r2SCAN+rVV10 predicts that NdOF (001) in Pnma, No. 62 has a surface energy per unit area of 1.25 J m⁻².

DFT (r2SCAN) gives Mo$_2$NH in I4$_1$/amd, No. 141 a V/N of 9.4 Å³/atom.